1. rock-salt HgS (space group Fm-3m): r²SCAN density of states within about 0.4 eV of the Fermi level 0.387 states/eV per atom
2. CsSnSb (space group C2/m, #12), neutral $\mathrm{V_{Cs}}$, vs. pure elements, 36 atoms/cell: BEEF-vdW (remark: doubtful: it includes the strain energy of another functional's geometry) formation energy 1.33 eV
3. sanguite (KCuCl$_{3}$): vdW-DF2 (remark: not the ground state; doubtful: it includes the strain energy of another functional's geometry) formation energy -1.34 eV per atom; vs experiment: formation enthalpy = -667 kJ/mol (single crystal, 298.15 K)
4. SbNO (space group Cc, #9): r²SCAN electron effective mass 0.47 electron masses
5. Cs$_{4}$Na$_{4}$Tl$_{4}$BiSb$_{3}$ (space group R3m, #160): PET-MAD-S 1.6 (machine-learned potential) volume 39.6 Å³ per atom
6. Ca$_{3}$InGa (space group Cmcm, #63), (001) surface plane, d$_{slab}$ = 5.3 Å: PBEsol surface energy 0.66 J/m²
7. Ag$_{2}$HgSnSeSTe$_{2}$ (space group Cm, #8): PBEsol energy of mixing from Ag2HgSnSe2Te2 and Ag2HgSnS2Te2 in the Fmm2 structure -1.218 meV/atom
8. Ag$_{3}$Cu (space group P4/nmm, #129), (100) surface plane, d$_{slab}$ = 7.1 Å: LDA work function 4.40 eV